Simulation summary

According to PBEsol ΔSCF on r2SCAN+rVV10 geometries, a surface N atom (bonded to 2 H and Si, and to Al of the adsorbate; 0.9 Å below the adsorbate-free surface's top heavy atom) beside intact adsorbed AlMe3 on non-crystalline Si3N4 functionalized with NH2 at 4.3 groups/nm² and NH at 4.3 groups/nm² (surface coverage 0.86 nm⁻²) (remark: its lab check passed, but had no case like this; one small patch, and a learned potential made the glass; the surface is metastable, as it has a lower form) has a core-level N 1s binding energy (from the vacuum level of the adsorbate-free surface, calibrated to one measured line) of 403.22 eV and a core-level N 1s binding-energy shift (relative to the substrate's own line) of 2.06 eV. At the ωB97M-V//ωB97X-D3(BJ) level, the gas-phase dissociative electron attachment e⁻ + AsMe2(SMe) → AsMe(SMe) + CH3⁻ (remark: not checked against measurements) shows a thermochemical threshold energy at 0 K of 2.52 eV. At the TASK level, interstitial H near the interface of nitrided SiO2 on 4H-SiC(11-20) (depth of 3.8 Å in amorphous SiO2 from interface 2, 1 N neighbor(s) in charge state +1, 1 Si neighbor(s) in charge state -1) (remark: one site in one model; its depth differs with its charge; the same calculation in HSE06 missed its lab check) shows an effective correlation energy U (charge 0) of -2.93 eV. According to r2SCAN+rVV10, ZrO2 in the tetragonal P42/nmc structure with Ga replacing 3.12% of the cations and F replacing 1.56% of the anions (stress-free, Zr31GaO63F SQS supercell, one configuration) has a volume per cation site of 33.58 Å³. At the PBE0-D3(BJ) level, gaseous CH2NCCH shows a shortest C-H distance of 1.060 Å, a longest C-H distance of 1.09 Å, a C-C distance of 1.20 Å, a shortest C-N distance of 1.270 Å and a longest C-N distance of 1.33 Å. At the HSE level, Pd replacing Hf in monoclinic hafnium(IV) oxide in P21/c, no. 14 (total spin moment of 1 μB in the -3 charge state and 0 μB in the -4 charge state) (remark: it has rearranged away from the named sites; a lower electronic state was found; one vibration describes it poorly; such barriers missed their lab check, and real ones can be far lower) shows a classical capture barrier from the configuration-coordinate curves (electron capture at charge -3) of 0.69 eV and a Marcus capture barrier (electron capture at charge -3) of 0.13 eV. At the B2GP-PLYP-D3(BJ)//ωB97X-D3(BJ) level, gaseous GaH3(thf) (name: trihydrido(tetrahydrofuran)gallium) (remark: not checked against measurements) shows a vertical ionization energy of 9.81 eV and an adiabatic ionization energy of 8.57 eV. According to r²SCAN, an O atom (bonded to 2 In and 1 Ga; 2.95 Å from the defect) at an O vacancy (charge +2; the missing O was bonded to 3 In and 1 Ga; nearest metals Ga at 2.1 Å, In at 2.5 Å, In at 2.5 Å, In at 2.7 Å and In at 3.3 Å) in amorphous In-Ga-Zn oxide (In:Ga:Zn = 3:1:1) (remark: not checked against measurements; a learned potential made the glass; without the cell's charged background, about 0.2 eV higher per unit of positive charge; with the core hole its sign may differ) has an initial-state O 1s binding-energy shift (relative to its element's mean in the defect-free film) of -0.01 eV and an initial-state O 1s binding-energy shift (relative to the same atom without the defect) of 0.07 eV.